DFT results

HfZrGe2O8 (space group Cm)
functional: r2SCAN meta-GGA
atomic volume: 12.2 Å³/atom

Y2RuSi2 (space group P4/mbm)
functional: r²SCAN+rVV10
DOS near E_F (about ±0.2 eV): 0.491 states/eV per atom

Sn2HfSiO8 (space group C2/m)
functional: r2SCAN meta-GGA
atomic volume: 11.0 Å³/atom

In8P7As (space group R3m)
functional: r2SCAN meta-GGA
computed smallest direct gap: 0.755 eV